Calculated properties

At the r²SCAN+rVV10 level, CaCu2F12 in P-4m2 shows an electron density-of-states effective mass of 1.1 m_e, an effective conduction band density of states (300 K) of 3e+19 per cm³, an E_CB2 − E_CB1 of 0.00 eV, a m_h* of 4.4 m_e, a hole DOS effective mass of 13 m_e and an effective density of states for holes at room temperature of 1.1e+21 per cm³. According to r2SCAN meta-GGA, Ca2AcSbO6 in Pc has an electron density-of-states effective mass of 0.45 m_e, an effective conduction band density of states (300 K) of 7.7e+18 per cm³, an E_CB2 − E_CB1 of 0.48 eV, a m_h* of 5.1 m_e, a hole DOS effective mass of 8.8 m_e and an effective density of states for holes at room temperature of 6.6e+20 per cm³. According to r2SCAN meta-GGA, Cs4MgCdPb2 in C2/m has an electron density-of-states effective mass of 0.56 m_e, an effective conduction band density of states (300 K) of 1e+19 per cm³, an E_CB2 − E_CB1 of 0.03 eV, a m_h* of 1.8 m_e, a hole DOS effective mass of 2.5 m_e and an effective density of states for holes at room temperature of 9.9e+19 per cm³. At the r²SCAN+U level, FeP2O7 in P-1 shows an electron density-of-states effective mass of 19 m_e, an effective conduction band density of states (300 K) of 2e+21 per cm³, an energy distance to the next-lowest conduction band with the same spin orientation of 0.04 eV, a m_h* of 6.1 m_e, a hole DOS effective mass of 7.4 m_e and an effective density of states for holes at room temperature of 5.1e+20 per cm³. According to r2SCAN meta-GGA, Tl2Pt5S6 in P21/c has an electron density-of-states effective mass of 2.7 m_e, an effective conduction band density of states (300 K) of 1.1e+20 per cm³, an E_CB2 − E_CB1 of 0.00 eV, a m_h* of 1.4 m_e, a hole DOS effective mass of 1.6 m_e and an effective density of states for holes at room temperature of 5.2e+19 per cm³. According to r2SCAN meta-GGA, Na2Mn2GeS6 in C2/m has an electron density-of-states effective mass of 7.8 m_e, an effective conduction band density of states (300 K) of 5.5e+20 per cm³, an energy distance to the next-lowest conduction band with the same spin orientation of 0.01 eV, a m_h* of 3.9 m_e, a hole DOS effective mass of 10 m_e and an effective density of states for holes at room temperature of 8e+20 per cm³. According to r²SCAN+rVV10, FrNdSe2 in R-3m has an electron density-of-states effective mass of 1.2 m_e, an effective conduction band density of states (300 K) of 3.2e+19 per cm³, an E_CB2 − E_CB1 of 2.09 eV, a m_h* of 0.86 m_e, a hole DOS effective mass of 1.7 m_e and an effective density of states for holes at room temperature of 5.7e+19 per cm³. According to r²SCAN+U+rVV10, In2GaTiBr6 in P-1 has an electron density-of-states effective mass of 1.9 m_e, an effective conduction band density of states (300 K) of 6.8e+19 per cm³, an energy distance to the next-lowest conduction band with the same spin orientation of 0.04 eV, an absolute energy difference between the majority- and minority-spin conduction band edges of 0.66 eV, a m_h* of 1.6 m_e and a hole DOS effective mass of 1.5 m_e. According to r²SCAN+rVV10, Rb2NiP2 in Cmcm has an electron density-of-states effective mass of 2.7 m_e, an effective conduction band density of states (300 K) of 1.1e+20 per cm³, an E_CB2 − E_CB1 of 0.14 eV, a m_h* of 1.5 m_e, a hole DOS effective mass of 5.2 m_e and an effective density of states for holes at room temperature of 3e+20 per cm³. At the r²SCAN+rVV10 level, C9H5ClN2O2 in P-1 shows an electron density-of-states effective mass of 12 m_e, an effective conduction band density of states (300 K) of 1.1e+21 per cm³, an E_CB2 − E_CB1 of 0.00 eV, a m_h* of 16 m_e, a hole DOS effective mass of 13 m_e and an effective density of states for holes at room temperature of 1.2e+21 per cm³. At the r2SCAN meta-GGA level, Na3YPu2S6 in C2/m shows an electron density-of-states effective mass of 9.9 m_e, an effective conduction band density of states (300 K) of 7.8e+20 per cm³, an energy distance to the next-lowest conduction band with the same spin orientation of 0.01 eV, an absolute energy difference between the majority- and minority-spin conduction band edges of 0.89 eV, a m_h* of 2.4 m_e and a hole DOS effective mass of 1.5 m_e. At the r²SCAN+rVV10 level, K2UPu2Se6 in C2/m shows an electron density-of-states effective mass of 3.6 m_e, an effective conduction band density of states (300 K) of 1.7e+20 per cm³, an energy distance to the next-lowest conduction band with the same spin orientation of 0.04 eV, an absolute energy difference between the majority- and minority-spin conduction band edges of 1.05 eV, a m_h* of 1.4 m_e and a hole DOS effective mass of 2.3 m_e. At the r²SCAN+U level, Li2Fe(PO4)2 in P-1 shows an electron density-of-states effective mass of 17 m_e, an effective conduction band density of states (300 K) of 1.7e+21 per cm³, an energy distance to the next-lowest conduction band with the same spin orientation of 1.34 eV, a m_h* of 3.7 m_e, a hole DOS effective mass of 11 m_e and an effective density of states for holes at room temperature of 9.2e+20 per cm³. At the r2SCAN meta-GGA level, MgGaF5 in P2_12_12_1 shows an electron density-of-states effective mass of 0.58 m_e, an effective conduction band density of states (300 K) of 1.1e+19 per cm³, an E_CB2 − E_CB1 of 0.72 eV, a m_h* of 21 m_e, a hole DOS effective mass of 19 m_e and an effective density of states for holes at room temperature of 2.1e+21 per cm³. According to r²SCAN+U, ZnNi9O10 in P-1 has an electron density-of-states effective mass of 0.25 m_e, an effective conduction band density of states (300 K) of 3.2e+18 per cm³, an energy distance to the next-lowest conduction band with the same spin orientation of 0.50 eV, an absolute energy difference between the majority- and minority-spin conduction band edges of 0.05 eV, a m_h* of 2.0 m_e and a hole DOS effective mass of 3.2 m_e. At the r2SCAN meta-GGA level, Ba2ZnGe2OS6 in P-421m shows an electron density-of-states effective mass of 0.30 m_e, an effective conduction band density of states (300 K) of 4.2e+18 per cm³, an E_CB2 − E_CB1 of 0.44 eV, a m_h* of 3.1 m_e, a hole DOS effective mass of 11 m_e and an effective density of states for holes at room temperature of 9e+20 per cm³.